compound, case, method, remark, result
polar o-phase (Pca21) Hf0.5Zr0.5O2 (001) layer between two grounded W (001) contacts, "single-domain ordered-alloy slab with 8 cation planes, bcc tungsten strained to fit it, atomically abrupt interfaces, polarization measured from the cubic fluorite structure", r2SCAN+rVV10, this method missed its lab check; the electrode is strained by up to 5.2%; includes any change in the interface's bonding, change in the electron barrier on polarization switching (pointing away from the electrode minus toward it) -0.30 eV; effective screening length -0.023 Å
a shorted capacitor of polar (Pca21) Hf0.5Zr0.5O2 (001) between Mo(110) electrodes, "8 cation planes thick, ordered alloy, at +2% biaxial strain, bcc Mo strained to fit the film, abrupt single-domain model, polarization counted from cubic fluorite", TASK on r2SCAN+rVV10 geometries, the same calculation in r2SCAN+rVV10 missed its lab check; includes any change in the interface's bonding, change in the electron barrier on polarization switching (pointing away from the electrode minus toward it) -0.13 eV
polar Pca2_1 Hf0.5Zr0.5O2(001) slab between the Ti faces of two TiN(111) electrodes shorted together, "8 cation planes thick, ordered alloy, rock-salt TiN strained to fit the film, abrupt single-domain model, polarization counted from cubic fluorite, with 1/2 O added for each outermost cation at its top interface, at the bottom electrode", LDA on r2SCAN+rVV10 geometries, the same calculation in r2SCAN+rVV10 missed its lab check; electrons in the film probably pin an interface's barrier; includes any change in the interface's bonding, change in the electron barrier on polarization switching (pointing away from the electrode minus toward it) 0.38 eV